{"compound": "CdCo(AsO4)(OH)", "space_group": "Pnma", "method": "r²SCAN+U", "bulk modulus B_0 [GPa]": 98}
{"compound": "Th(AsO4)Cl", "space_group": "C2/m", "method": "r²SCAN", "formation energy relative to the convex hull [meV atom⁻¹]": 0.0, "E_coh per atom [eV/atom]": 5.60, "crystallographic density D_x [g/cm^3]": 5.60, "formation energy E_f calculated with spin–orbit coupling (SOC) [eV/atom]": -2.537}